[LAK on r2SCAN geometries] In-Ga-Zn oxide (amorphous, 5:1:6 metal atomic ratio), In atom (bonded to 6 O; 3.19 Å from the defect) at an O vacancy holding one H (charge -1; as H on metal; the missing O was bonded to 2 In and 1 Ga; nearest metals Ga at 1.6 Å, In at 1.7 Å, In at 2.4 Å, Zn at 3.3 Å and Zn at 3.7 Å) (remark: such values missed their lab check, which had only other elements; a learned potential made the glass; it may ionize in a larger cell; metals trap two of the electrons, and in HSE06 such forms are almost never as stable as charge +1): quadrupole coupling C_Q of ¹¹⁵In = -198 MHz
[r2SCAN] amorphous In-Zn-O with In:Zn = 5:1, In atom (bonded to 5 O; 3.80 Å from the defect) at an O vacancy (charge +2; the missing O was bonded to 3 In; nearest metals In at 2.2 Å, In at 2.4 Å, In at 2.7 Å, Zn at 2.9 Å and In at 3.4 Å) (remark: such values missed their lab check, which had only other elements; a learned potential made the glass): quadrupole coupling C_Q of ¹¹⁵In = 120 MHz, field-gradient asymmetry η = 0.41
[r2SCAN] amorphous In-Ga-O with In:Ga = 1:2, In atom (bonded to 6 O; 2.80 Å from the defect) at interstitial H (charge +1; as a hydroxyl; nearest metals Ga at 2.4 Å, Ga at 2.5 Å, In at 2.5 Å, Ga at 2.6 Å and In at 2.8 Å) (remark: such values missed their lab check, which had only other elements; a learned potential made the glass): quadrupole coupling C_Q of ¹¹⁵In = 235 MHz, field-gradient asymmetry η = 0.45
[r2SCAN] amorphous In-Zn-O with In:Zn = 2:1, In atom (bonded to 5 O; 3.95 Å from the defect) at interstitial H (charge +1; as a hydroxyl; nearest metals Zn at 2.5 Å, In at 2.6 Å, In at 2.7 Å, In at 3.1 Å and Zn at 3.1 Å) (remark: such values missed their lab check, which had only other elements; a learned potential made the glass; includes a lasting rearrangement of the glass): quadrupole coupling C_Q of ¹¹⁵In = 252 MHz, field-gradient asymmetry η = 0.66
[LAK on r2SCAN geometries] amorphous In-Ga-O with In:Ga = 3:1, In atom (bonded to 5 O; 3.86 Å from the defect) at an O vacancy (charge 0; the missing O was bonded to 2 In and 2 Ga; nearest metals Ga at 1.5 Å, Ga at 1.7 Å, In at 2.5 Å, In at 2.7 Å and In at 3.6 Å) (remark: such values missed their lab check, which had only other elements; a learned potential made the glass): quadrupole coupling C_Q of ¹¹⁵In = 231 MHz
[r2SCAN] In-Ga-Zn oxide (amorphous, 3:2:1 metal atomic ratio), In atom (bonded to 4 O; to 5 O without the defect; 2.46 Å from the defect) at an O vacancy (charge +2; the missing O was bonded to 4 In; nearest metals In at 2.3 Å, In at 2.5 Å, In at 2.6 Å, In at 2.9 Å and In at 3.2 Å) (remark: such values missed their lab check, which had only other elements; a learned potential made the glass): quadrupole coupling C_Q of ¹¹⁵In = -272 MHz, field-gradient asymmetry η = 0.71
[r2SCAN] amorphous In-Ga-O with In:Ga = 2:1, In atom (bonded to 5 O and 1 H; to 6 O without the defect; 2.33 Å from the defect) at an O vacancy holding one H (charge +1; as H on metal; the missing O was bonded to 4 In; nearest metals In at 2.0 Å, In at 2.3 Å, In at 2.4 Å, In at 2.5 Å and In at 3.3 Å) (remark: such values missed their lab check, which had only other elements; a learned potential made the glass; includes a lasting rearrangement of the glass): quadrupole coupling C_Q of ¹¹⁵In = -282 MHz, field-gradient asymmetry η = 0.44
[LAK on r2SCAN geometries] amorphous In₂O₃ (a-In₂O₃), In atom (bonded to 6 O at 2.09 to 2.36 Å) (the higher in coupling of 2 such), defect-free, quenched sample 5 (remark: such values missed their lab check, which had only other elements; a learned potential made the glass): quadrupole coupling C_Q of ¹¹⁵In = 182 MHz
[r2SCAN] amorphous In-Ga-O with In:Ga = 1:1, In atom (bonded to 5 O; to 6 O without the defect; 3.83 Å from the defect) at an O vacancy holding one H (charge -1; as H on metal; the missing O was bonded to 1 In and 2 Ga; nearest metals Ga at 1.7 Å, In at 2.0 Å, Ga at 3.0 Å, Ga at 3.5 Å and Ga at 3.5 Å) (remark: such values missed their lab check, which had only other elements; a learned potential made the glass; it may ionize in a larger cell; metals trap two of the electrons, and in HSE06 such forms are almost never as stable as charge +1; includes a lasting rearrangement of the glass): quadrupole coupling C_Q of ¹¹⁵In = 344 MHz, field-gradient asymmetry η = 0.55
[LAK on r2SCAN geometries] amorphous In-Zn oxide (In:Zn = 1:3), In atom (with a share of the trapped electrons; neighbours O at 2.12, 2.15, 2.17 and 2.33 Å; nearest metal In at 2.86 Å; 2.04 Å from the defect) at an O vacancy (charge 0; the missing O was bonded to 3 In and 1 Zn; nearest metals In at 1.8 Å, In at 2.0 Å, Zn at 2.5 Å, In at 2.7 Å and In at 3.5 Å) (remark: such values missed their lab check, which had only other elements; a learned potential made the glass; it may ionize in a larger cell): quadrupole coupling C_Q of ¹¹⁵In = -253 MHz, field-gradient asymmetry η = 0.73
[LAK on r2SCAN geometries] In-Ga-Zn oxide (amorphous, 4:1:1 metal atomic ratio), In atom (bonded to 6 O; 3.62 Å from the defect) at interstitial H (charge -1; as H on metal; nearest metals In at 1.8 Å, In at 3.1 Å, In at 3.4 Å, In at 3.5 Å and In at 3.5 Å) (remark: such values missed their lab check, which had only other elements; a learned potential made the glass; usually not the lowest form at this charge): quadrupole coupling C_Q of ¹¹⁵In = -188 MHz
[r2SCAN] In-Ga-Zn oxide (amorphous, 2:1:3 metal atomic ratio), In atom (with a share of the trapped electrons; neighbours O at 2.10, 2.17 and 2.28 Å; nearest metal Ga at 2.66 Å; 1.72 Å from the defect) at an O vacancy with one H 3.6 Å away (charge -1; as H on metal; the missing O was bonded to 1 In, 2 Ga and 1 Zn; the metals nearest to the vacant site are Ga at 1.3 Å, In at 1.7 Å, Zn at 2.7 Å, Ga at 3.1 Å and Zn at 3.3 Å) (remark: such values missed their lab check, which had only other elements; a learned potential made the glass; metals trap two of the electrons, and in HSE06 such forms are almost never as stable as charge +1; the sign means little, as η is near 1): quadrupole coupling C_Q of ¹¹⁵In = -312 MHz, field-gradient asymmetry η = 0.95
[HSE06 on r2SCAN geometries] amorphous In-Ga-Zn oxide (In:Ga:Zn = 1:3:6), In atom (bonded to 5 O; to 6 O without the defect; 2.62 Å from the defect) at an O vacancy with one H 2.4 Å away (charge -1; as H on metal; the missing O was bonded to 2 In, 1 Ga and 1 Zn; the metals nearest to the vacant site are In at 1.7 Å, Ga at 1.9 Å, Zn at 2.3 Å, In at 2.6 Å and Zn at 3.4 Å) (remark: such values missed their lab check, which had only other elements; a learned potential made the glass; it may ionize in a larger cell; metals trap two of the electrons, and in HSE06 such forms are almost never as stable as charge +1): quadrupole coupling C_Q of ¹¹⁵In = -296 MHz
[LAK on r2SCAN geometries] In-Ga-Zn oxide (amorphous, 10:1:1 metal atomic ratio), In atom (bonded to 6 O at 2.14 to 2.28 Å), defect-free, quenched sample 7 (remark: such values missed their lab check, which had only other elements; a learned potential made the glass): quadrupole coupling C_Q of ¹¹⁵In = 165 MHz
[LAK on r2SCAN geometries] amorphous In-Zn-O with In:Zn = 1:1, In atom (bonded to 5 O; 3.02 Å from the defect) at interstitial H (charge +1; as a hydroxyl; nearest metals Zn at 2.5 Å, Zn at 2.5 Å, In at 2.7 Å, In at 3.0 Å and In at 3.0 Å) (remark: such values missed their lab check, which had only other elements; a learned potential made the glass): quadrupole coupling C_Q of ¹¹⁵In = 152 MHz
[HSE06 on r2SCAN geometries] In-Ga-Zn oxide (amorphous, 3:1:1 metal atomic ratio), In atom (bonded to 5 O; to 6 O without the defect; 2.43 Å from the defect) at an O vacancy (charge 0; the missing O was bonded to 3 In and 1 Zn; nearest metals In at 1.8 Å, In at 2.1 Å, Zn at 2.4 Å, In at 2.4 Å and Ga at 2.9 Å) (remark: such values missed their lab check, which had only other elements; a learned potential made the glass): quadrupole coupling C_Q of ¹¹⁵In = -254 MHz
[LAK on r2SCAN geometries] amorphous In-Ga-O with In:Ga = 1:5, In atom (with a share of the trapped electrons; neighbours O at 2.11, 2.18, 2.22 and 2.47 Å; nearest metal Ga at 2.68 Å; 3.66 Å from the defect) at interstitial H (charge -1; as a hydroxyl; nearest metals Ga at 2.2 Å, Ga at 2.3 Å, Ga at 2.3 Å, Ga at 2.6 Å and Ga at 2.7 Å) (remark: such values missed their lab check, which had only other elements; a learned potential made the glass; metals trap two of the electrons, and in HSE06 such forms are almost never as stable as charge +1; includes a lasting rearrangement of the glass): quadrupole coupling C_Q of ¹¹⁵In = -283 MHz, field-gradient asymmetry η = 0.59
[HSE06 on r2SCAN geometries] In-Ga-Zn oxide (amorphous, 1:2:1 metal atomic ratio), In atom (bonded to 6 O; 2.91 Å from the defect) at an O vacancy holding one H (charge +1; as H on metal; the missing O was bonded to 1 In and 2 Ga; nearest metals Ga at 1.6 Å, Ga at 2.8 Å, In at 2.8 Å, In at 2.9 Å and Zn at 3.2 Å) (remark: such values missed their lab check, which had only other elements; a learned potential made the glass): quadrupole coupling C_Q of ¹¹⁵In = 233 MHz
[HSE06 on r2SCAN geometries] amorphous In-Zn-O with In:Zn = 1:2, In atom (bonded to 4 O and 2 H; to 5 O without the defect; 2.00 Å from the defect) at an O vacancy holding two H (charge 0; as two H on metals; the missing O was bonded to 2 In and 2 Zn; nearest metals Zn at 1.9 Å, In at 2.4 Å, Zn at 2.6 Å, In at 2.8 Å and Zn at 3.0 Å) (remark: such values missed their lab check, which had only other elements; a learned potential made the glass; the sign means little, as η is near 1): quadrupole coupling C_Q of ¹¹⁵In = 207 MHz
[HSE06 on r2SCAN geometries] amorphous In-Ga-Zn oxide (In:Ga:Zn = 5:1:3), In atom (bonded to 6 O; 2.06 Å from the defect) at an O vacancy (charge +2; the missing O was bonded to 2 In and 2 Zn; nearest metals In at 2.1 Å, Zn at 2.2 Å, In at 2.6 Å, Zn at 2.8 Å and In at 3.4 Å) (remark: such values missed their lab check, which had only other elements; a learned potential made the glass): quadrupole coupling C_Q of ¹¹⁵In = -85 MHz
[LAK on r2SCAN geometries] In-Ga-Zn oxide (amorphous, 2:3:1 metal atomic ratio), In atom (bonded to 5 O; 3.66 Å from the defect) at an O vacancy holding one H (charge +1; as H on metal; the missing O was bonded to 2 In and 2 Ga; nearest metals Ga at 1.9 Å, Ga at 2.4 Å, In at 2.4 Å, In at 2.8 Å and In at 3.4 Å) (remark: such values missed their lab check, which had only other elements; a learned potential made the glass): quadrupole coupling C_Q of ¹¹⁵In = 192 MHz
[HSE06 on r2SCAN geometries] In-Ga-Zn oxide (amorphous, 2:1:1 metal atomic ratio), In atom (bonded to 6 O; 3.50 Å from the defect) at an O vacancy with one H 2.6 Å away (charge -1; as H on metal; the missing O was bonded to 2 In and 2 Zn; the metals nearest to the vacant site are Zn at 1.6 Å, In at 1.9 Å, In at 2.1 Å, Zn at 2.5 Å and Zn at 3.5 Å) (remark: such values missed their lab check, which had only other elements; a learned potential made the glass; metals trap two of the electrons, and in HSE06 such forms are almost never as stable as charge +1): quadrupole coupling C_Q of ¹¹⁵In = 178 MHz